Calculated properties

Formula, System, Method, Remark, Result
coincidence interface of Al3Sc(111) with Ru(0001), "commensurate 3:13 supercell, rotated 16.1°, with Ru strained 2.7%/2.7%", RPBE, the same calculation in r2SCAN missed its lab check; an idealized interface, W_adh 3.33 J/m2
bcc Mo(110) / 9 atomic planes of O-terminated monoclinic MoO2(010) / bcc W(110) junction, "bottom/middle/top, surface cell ratio 12:3:12, ε_max = 3.8%, in-plane rotation of close-packed rows between adjacent crystals 12° (lower interface), 12° (upper interface)", RPBE, the same calculation in r2SCAN missed its lab check; an idealized interface; a layer is distorted or partly rebuilt; a lower structure may exist, work of adhesion (W_adh) of the MoO2 interlayer to the lower Mo 2.12 J/m2; adhesion energy between the MoO2 and the upper W 2.22 J/m2
Al-terminated θ-CuAl2(110) / 7 atomic planes of Ta-terminated rock-salt TaN(111) / Al-terminated θ-CuAl2(110) junction, "bottom/middle/top, surface cell ratio 3:7:3, ε_max = 2.1%, in-plane rotation of close-packed rows between adjacent crystals 17° (lower interface), 17° (upper interface)", DFT (r2SCAN), this method missed its lab check; an idealized interface; a lower structure may exist, W_ad between TaN and the overlying CuAl2 2.78 J/m2
Ta-terminated rock-salt TaN(111) / Si-terminated fluorite CoSi2(111) junction, "lower crystal first, 13:9 ratio of surface cells, max. strain 0.3%, 14° between close-packed directions of adjacent crystals", DFT-PBEsol, the same calculation in r2SCAN missed its lab check; an idealized interface, work of adhesion per unit area for CoSi2 atop TaN 4.17 J/m2